First-principles data

crystal, symmetry, case, method, result
Ti2N, Cmcm, -, MACE-MPA-0 (machine-learned potential), frequency of the lowest Γ-point optical mode (negative values denote imaginary frequencies) 144.8 cm-1
Li2Ga, Cmcm, -, HSE06, frequency of the lowest Γ-point optical mode (negative values denote imaginary frequencies) 79.17 cm-1
rocksaline MgMoN2, -, (11-20) plane strained biaxially by +0.8%, PBEsol, frequency of the lowest Γ-point optical mode (negative values denote imaginary frequencies) 117.6 cm-1; average κL at room temperature 49.86 W/m-K; phonon thermal conductivity κph in the plane normal to c at room temperature 61.98 W/m-K; c-axis component of the lattice thermal conductivity tensor at room temperature 25.62 W/m-K; lattice thermal conductivity (κxx + κyy + κzz)/3 at room temperature with one isotope per element 60.15 W/m-K
MnRuRhGe, F-43m, -, HSE12, frequency of the lowest Γ-point optical mode (negative values denote imaginary frequencies) 196.4 cm-1